First-principles data

1. monoclinic Nb-W-Mo compound NbW₄Mo (No. 12), uniaxially strained by -1.5% along [010]: vdW-DF2 average DOS within approximately ±0.2 eV of the Fermi level 0.440 states/eV per atom, E(ε) − E(0) 3.533 meV/atom, σ (uniaxial, tension positive) -4.193 GPa
2. tetragonal VNbO₅ (vanadium niobium oxide) (No. 129): BEEF-vdW formation energy per atom -2.45 eV per atom
3. MgPb2SSe2 (P3m1): WC formation energy per atom -0.87 eV per atom
4. tetragonal Sr₂IrAuC (strontium iridium gold carbide) (No. 123): MS0 calculated band gap 0.00 eV